Relaxed structures from a DFT study of Si on Ga's site next to a vacancy of Ga in GaP (F-43m)

They can include metastable forms, forms that only their symmetry keeps from distorting, and reference structures, such as a clean host or a free molecule. Many lattices were held, and may come from another functional. Learned potentials proposed many of the starting structures, and made any amorphous part.

A supercell with the defect (106 Ga, 108 P and 1 Si atoms, charge +1, net moment 3 μB), relaxed in HSE06:
215
Lattice="0 0 16.3558 0 16.3559 0 -16.3559 0 0" pbc="T T T"
Ga -5.461 0 -0.001
Ga -2.718 2.718 0.027
Ga -5.442 5.442 0
Ga 0 5.461 -0.001
Ga -8.173 8.172 0.004
Ga -10.896 10.896 0.025
P -15.051 1.321 1.312
P -15.002 12.272 1.347
P -12.27 15.001 1.348
P -1.321 15.052 1.312
P -9.548 1.357 1.361
P -4.101 1.366 1.363
P -12.285 4.075 1.362
P -6.819 4.087 1.362
P -1.366 4.101 1.363
P -14.993 6.817 1.362
P -9.546 6.809 1.361
P -4.087 6.819 1.362
P -12.265 9.534 1.365
P -6.809 9.546 1.361
P -1.358 9.548 1.361
P -9.533 12.265 1.365
P -4.075 12.285 1.361
P -6.817 14.993 1.362
Ga -2.725 0.031 2.721
Ga -10.909 2.722 2.721
Ga -5.461 2.732 2.732
Ga -0.031 2.725 2.721
Ga -13.634 5.452 2.724
Ga -8.18 5.451 2.726
Ga -2.732 5.461 2.732
Ga -16.354 8.183 2.723
Ga -10.902 8.172 2.731
Ga -5.451 8.18 2.726
Ga -13.611 10.921 2.708
Ga -8.172 10.901 2.731
Ga -2.722 10.909 2.721
Ga -10.919 13.61 2.709
Ga -5.452 13.634 2.724
Ga -16.325 13.653 2.701
Ga -13.653 16.324 2.701
Ga -8.183 16.354 2.723
P -12.287 1.354 4.063
P -6.819 1.361 4.088
P -1.366 1.366 4.098
P -14.996 4.074 4.072
P -9.547 4.085 4.086
P -4.091 4.091 4.09
P -12.27 6.811 4.088
P -6.816 6.816 4.087
P -1.36 6.82 4.088
P -9.54 9.54 4.089
P -4.085 9.546 4.086
P -14.992 9.556 4.074
P -12.266 12.266 4.091
P -6.811 12.27 4.088
P -1.355 12.288 4.063
P -14.997 14.997 4.096
P -9.555 14.992 4.074
P -4.074 14.996 4.072
Ga -5.447 0.002 5.446
Ga -13.637 2.72 5.447
Ga -0.002 5.447 5.445
Ga -13.629 8.184 5.447
Ga -16.352 10.918 5.439
Ga -8.183 13.629 5.447
Ga -2.72 13.638 5.447
Ga -10.918 16.352 5.439
Ga -0.003 0.003 5.462
Ga -8.182 2.724 5.452
Ga -2.733 2.733 5.46
Ga -10.906 5.45 5.452
Ga -5.455 5.455 5.454
Ga -8.178 8.177 5.453
Ga -2.724 8.182 5.452
Ga -10.901 10.901 5.455
Ga -5.45 10.906 5.452
Ga -13.628 13.628 5.455
P -14.994 1.363 6.817
P -9.55 1.358 6.807
P -4.09 1.362 6.817
P -12.271 4.083 6.81
P -6.817 4.088 6.814
P -1.362 4.09 6.817
P -14.994 6.815 6.808
P -9.542 6.814 6.814
P -4.088 6.817 6.814
P -12.27 9.543 6.815
P -6.814 9.542 6.814
P -1.358 9.55 6.807
P -14.994 12.27 6.814
P -9.543 12.269 6.815
P -4.083 12.271 6.81
P -12.27 14.994 6.814
P -6.815 14.994 6.809
P -1.363 14.994 6.817
Ga -8.182 -0.001 8.179
Ga -2.726 0 8.181
Ga -10.907 2.723 8.177
Ga -5.453 2.726 8.179
Ga 0 2.726 8.181
Ga -13.634 5.449 8.177
Ga -8.179 5.452 8.177
Ga -2.726 5.454 8.179
Ga -10.905 8.178 8.176
Ga -5.452 8.179 8.177
Ga 0.001 8.182 8.179
Ga -13.632 10.906 8.18
Ga -8.178 10.905 8.176
Ga -2.723 10.907 8.177
Ga -16.354 13.632 8.18
Ga -10.906 13.631 8.18
Ga -5.448 13.634 8.177
Ga -13.632 16.354 8.18
P -12.269 1.36 9.543
P -6.811 1.36 9.544
P -1.36 1.36 9.545
P -14.992 4.081 9.547
P -9.542 4.087 9.538
P -4.087 4.087 9.543
P -12.268 6.816 9.538
P -6.815 6.815 9.54
P -1.36 6.811 9.544
P -9.543 9.543 9.54
P -4.087 9.542 9.538
P -14.996 9.551 9.549
P -12.271 12.271 9.545
P -6.816 12.268 9.538
P -1.36 12.27 9.543
P -14.992 14.992 9.544
P -9.551 14.996 9.549
P -4.081 14.992 9.547
Ga -10.919 0.002 10.918
Ga -5.442 -0.001 10.91
Ga -13.627 2.717 10.913
Ga -8.177 2.725 10.902
Ga -2.723 2.723 10.905
Ga 0.001 5.442 10.91
Ga -10.904 5.453 10.9
Ga -5.452 5.452 10.903
Ga -13.635 8.178 10.9
Ga -8.179 8.179 10.902
Ga -2.725 8.177 10.902
Ga -10.906 10.906 10.902
Ga -5.453 10.904 10.9
Ga -0.002 10.919 10.919
Ga -13.632 13.632 10.913
Ga -8.178 13.635 10.901
Ga -2.717 13.627 10.913
Ga -16.354 16.354 10.908
P -14.986 1.34 12.285
P -9.542 1.364 12.266
P -4.07 1.36 12.284
P -12.267 4.091 12.264
P -6.812 4.087 12.268
P -1.36 4.07 12.284
P -14.995 6.814 12.266
P -9.541 6.815 12.266
P -4.086 6.812 12.268
P -12.267 9.543 12.268
P -6.815 9.541 12.266
P -1.363 9.542 12.266
P -15.002 12.295 12.294
P -9.543 12.267 12.267
P -4.091 12.267 12.264
P -12.295 15.002 12.293
P -6.814 14.995 12.266
P -1.34 14.986 12.285
Ga -8.176 0.004 13.625
Ga -16.329 2.714 13.636
Ga -10.901 2.732 13.621
Ga -5.449 2.723 13.631
Ga -2.723 5.449 13.631
Ga -13.626 5.457 13.624
Ga -8.177 5.451 13.629
Ga -10.905 8.178 13.63
Ga -5.451 8.177 13.629
Ga -0.004 8.176 13.625
Ga -13.652 10.904 13.627
Ga -8.177 10.905 13.63
Ga -2.732 10.901 13.621
Ga -5.457 13.626 13.624
Ga -10.903 13.652 13.626
Ga -2.714 16.329 13.636
Ga -16.33 13.663 13.702
Ga -13.663 16.331 13.701
P -12.22 12.22 14.948
P -1.308 1.308 15.046
P -12.264 1.367 14.985
P -6.816 1.365 14.991
P -14.994 4.097 14.992
P -9.543 4.089 14.992
P -4.07 4.07 14.994
P -12.268 6.815 14.993
P -6.809 6.808 14.993
P -1.364 6.816 14.991
P -14.998 9.536 14.99
P -9.539 9.539 14.99
P -4.089 9.543 14.992
P -6.815 12.268 14.993
P -1.367 12.264 14.985
P -9.535 14.997 14.99
P -4.097 14.994 14.992
P -14.948 14.949 15.182
Ga -13.634 2.721 16.33
Ga -16.354 10.912 16.336
Ga -2.721 13.634 16.33
Si -16.324 16.325 16.336
Ga -10.911 16.354 16.336
Ga -8.182 2.725 16.351
Ga -10.912 5.445 16.354
Ga -13.63 8.178 16.353
Ga -2.725 8.182 16.351
Ga -5.444 10.912 16.354
Ga -8.178 13.63 16.353

A supercell with the defect (106 Ga, 108 P and 1 Si atoms, charge +1, net moment 1 μB), relaxed in HSE06:
215
Lattice="0 0 16.3558 0 16.3559 0 -16.3559 0 0" pbc="T T T"
Ga -10.904 0.002 0.004
Ga -0.002 0.006 -0.001
Ga -13.636 2.733 0.004
Ga -8.179 2.725 0.002
Ga -2.725 2.727 0
Ga -5.453 5.453 -0.001
Ga -8.179 8.177 0
Ga -2.725 8.177 -0.001
Ga -10.901 10.904 0
Ga -5.45 10.9 0.002
Ga -8.171 13.621 0.013
Ga -2.723 13.628 -0.001
Ga -5.442 16.35 0.01
P -14.995 1.366 1.363
P -9.542 1.363 1.365
P -4.082 1.364 1.37
P -12.269 4.091 1.364
P -6.816 4.09 1.363
P -1.361 4.09 1.363
P -14.991 6.813 1.364
P -9.543 6.816 1.361
P -4.09 6.816 1.362
P -12.269 9.545 1.364
P -6.816 9.54 1.364
P -1.362 9.542 1.36
P -14.991 12.267 1.359
P -9.544 12.265 1.37
P -4.089 12.267 1.363
P -12.267 14.993 1.363
P -6.817 14.994 1.372
P -1.362 14.994 1.361
Ga -13.631 0.003 2.718
Ga -8.185 0.002 2.735
Ga -2.717 0.001 2.734
Ga -10.902 2.733 2.722
Ga -5.452 2.727 2.727
Ga 0.001 2.727 2.727
Ga -13.63 5.448 2.735
Ga -8.18 5.455 2.726
Ga -2.726 5.453 2.725
Ga -10.909 8.178 2.729
Ga -5.453 8.177 2.727
Ga 0 8.177 2.724
Ga -13.631 10.91 2.732
Ga -8.18 10.901 2.731
Ga -2.728 10.901 2.724
Ga -10.907 13.632 2.728
Ga -5.453 13.628 2.729
Ga -0.005 13.624 2.718
P -12.269 1.366 4.082
P -6.819 1.365 4.09
P -1.349 1.364 4.102
P -14.993 4.076 4.103
P -9.543 4.093 4.088
P -4.088 4.09 4.09
P -12.267 6.811 4.095
P -6.817 6.818 4.091
P -1.362 6.814 4.089
P -14.992 9.541 4.088
P -9.545 9.546 4.098
P -4.091 9.542 4.09
P -12.271 12.285 4.105
P -6.82 12.269 4.094
P -1.365 12.266 4.087
P -14.997 14.994 4.077
P -9.559 14.995 4.103
P -4.091 14.994 4.09
Ga -5.453 0.006 5.45
Ga -8.18 2.734 5.449
Ga -0.006 10.898 5.446
Ga -2.734 13.624 5.446
Ga -10.908 0.027 5.458
Ga -13.608 2.725 5.462
Ga -2.725 2.727 5.452
Ga -10.906 5.444 5.46
Ga -16.354 5.453 5.454
Ga -5.453 5.454 5.453
Ga -13.631 8.177 5.452
Ga -8.183 8.177 5.458
Ga -2.728 8.177 5.452
Ga -10.912 10.911 5.46
Ga -5.456 10.902 5.455
Ga -13.659 13.64 5.456
Ga -8.183 13.636 5.455
Ga -16.354 16.333 5.454
P -9.546 1.376 6.815
P -4.089 1.366 6.812
P -12.262 4.075 6.832
P -6.818 4.09 6.814
P -1.348 4.076 6.815
P -14.992 6.814 6.816
P -9.546 6.811 6.819
P -4.087 6.813 6.817
P -12.268 9.54 6.816
P -6.825 9.549 6.821
P -1.364 9.541 6.816
P -14.995 12.261 6.812
P -9.562 12.3 6.827
P -4.093 12.267 6.817
P -6.816 14.993 6.815
P -1.375 14.994 6.811
P -14.953 1.315 6.855
P -12.332 15.057 6.858
Ga -16.352 13.64 8.149
Ga -8.174 0.028 8.167
Ga -2.733 0.003 8.177
Si -13.604 0.054 8.204
Ga -10.974 2.643 8.21
Ga -16.346 2.725 8.2
Ga -5.447 2.733 8.172
Ga -13.631 5.447 8.176
Ga -8.2 5.431 8.179
Ga -2.717 5.448 8.178
Ga -10.907 8.174 8.181
Ga -5.458 8.176 8.18
Ga 0 8.177 8.177
Ga -13.633 10.898 8.175
Ga -8.193 10.918 8.183
Ga -2.72 10.91 8.176
Ga -5.453 13.633 8.179
Ga -10.939 13.666 8.208
P -6.804 1.365 9.535
P -1.37 1.366 9.538
P -14.976 4.075 9.545
P -9.58 4.052 9.528
P -4.088 4.091 9.539
P -12.267 6.809 9.54
P -6.829 6.804 9.537
P -1.357 6.811 9.541
P -14.991 9.54 9.54
P -9.545 9.542 9.54
P -4.088 9.545 9.539
P -12.269 12.264 9.539
P -6.82 12.275 9.541
P -1.347 12.285 9.536
P -9.496 14.982 9.516
P -4.089 14.993 9.54
P -14.949 15.057 9.476
P -12.221 1.149 9.587
Ga -13.598 2.642 10.833
Ga -16.35 0.027 10.899
Ga -5.448 0.002 10.904
Ga -8.184 2.722 10.872
Ga -2.729 2.733 10.906
Ga -16.348 5.444 10.902
Ga -10.906 5.437 10.901
Ga -5.456 5.452 10.898
Ga -13.627 8.174 10.901
Ga -8.18 8.174 10.902
Ga -2.722 8.178 10.899
Ga -16.348 10.911 10.896
Ga -10.9 10.902 10.907
Ga -5.452 10.904 10.906
Ga -8.174 13.635 10.932
Ga -2.724 13.632 10.9
Ga -13.599 13.666 10.87
P -12.28 4.052 12.228
P -14.98 12.3 12.245
P -1.348 14.995 12.249
P -14.992 1.376 12.261
P -9.471 1.395 12.337
P -4.087 1.363 12.266
P -6.822 4.081 12.266
P -1.364 4.092 12.265
P -14.989 6.811 12.262
P -9.547 6.809 12.261
P -4.091 6.815 12.265
P -12.267 9.542 12.263
P -6.816 9.539 12.265
P -1.354 9.546 12.262
P -9.537 12.262 12.271
P -4.082 12.265 12.264
P -12.291 14.983 12.311
P -6.797 14.987 12.275
Ga -13.64 0.028 13.633
Ga -2.717 0.002 13.623
Ga -10.935 2.722 13.624
Ga -5.45 2.725 13.628
Ga -0.003 2.733 13.628
Ga -13.629 5.431 13.608
Ga -8.182 5.451 13.625
Ga -2.726 5.455 13.628
Ga -16.35 8.177 13.625
Ga -10.905 8.174 13.627
Ga -5.452 8.177 13.629
Ga -13.625 10.918 13.615
Ga -8.173 10.898 13.635
Ga -2.721 10.901 13.628
Ga -16.353 13.636 13.624
Ga -10.876 13.635 13.633
Ga -5.439 13.621 13.637
Ga -8.153 16.323 13.654
P -12.273 1.365 15.004
P -6.804 1.366 15.003
P -1.361 1.365 14.989
P -14.993 4.09 14.99
P -9.542 4.081 14.986
P -4.089 4.09 14.992
P -12.271 6.804 14.979
P -6.817 6.813 14.99
P -1.36 6.818 14.99
P -14.987 9.549 14.982
P -9.543 9.539 14.992
P -4.088 9.54 14.991
P -12.267 12.275 14.988
P -6.812 12.264 14.996
P -1.357 12.269 14.987
P -14.992 14.993 14.991
P -9.533 14.987 15.011
P -4.08 14.994 14.991
Ga -13.628 8.176 16.349
Ga -10.91 5.452 16.352
Ga 0.001 5.454 16.354
Ga -16.353 10.902 16.351
Ga -13.629 13.633 16.354
